First-principles data

[LAK ΔSCF on r2SCAN geometries] low-density amorphous structure of InGaZnO4 at 5.24 grams per cubic centimetre, O atom (neighbours Zn at 1.94 Å (which has 4 O), Zn at 2.05 Å (4 O), In at 2.11 Å (4 O), In at 2.41 Å (6 O)), defect-free, melt-quenched sample 4 (remark: not checked against measurements; a learned potential made the glass): ΔBE(O 1s) relative to the O mean in the defect-free film = 0.11 eV